With HSE06, we obtain for an O atom (bonded to 2 Si at 1.63 to 1.64 Å with an angle of 135°; 2.8 Å from the defect's centre; 4.4 Å into the amorphous Si4O5N2 from the other interface) at an O vacancy (charge 0; 4.2 Å into the amorphous Si4O5N2 from the interface) in a stack of Si4O5N2/Si(001) interface (remark: one small model of the interface) an oxygen partial atomic charge (IAO scheme, ground state) of -0.91 e.